{"formula": "a-InGaZnO4 (low density, 5.24 g/cc)", "case": "O atom (bonded to 1 In, 1 Ga and 1 Zn; 2.88 Å from the defect) at an O vacancy (charge 0; the missing O was bonded to 2 Ga and 1 Zn; nearest metals Zn at 1.5 Å, Ga at 1.5 Å, Ga at 2.6 Å, In at 3.3 Å and In at 3.8 Å)", "xc": "LAK on r²SCAN geometries", "remark": "such values missed their lab check; a learned potential made the glass; includes a lasting rearrangement of the glass", "quadrupole coupling C_Q of ¹⁷O [MHz]": 5.08}